Task: estimate the r²SCAN result for an O atom (bonded to 1 In, 1 Ga and 1 Zn; to 1 In, 1 Ga and 2 Zn without the defect; 3.15 Å from the defect) at interstitial H (charge -1; as a hydroxyl; nearest metals Zn at 2.4 Å, Zn at 2.4 Å, Zn at 2.4 Å, Zn at 2.9 Å and Zn at 3.0 Å) in amorphous InGaZnO4 (a-InGaZnO4) (remark: such values missed their lab check; a learned potential made the glass; metals trap two of the electrons, and in HSE06 such forms are almost never as stable as charge +1; includes a lasting rearrangement of the glass).
Answer: quadrupole coupling C_Q of ¹⁷O 4.90 MHz and field-gradient asymmetry η 0.22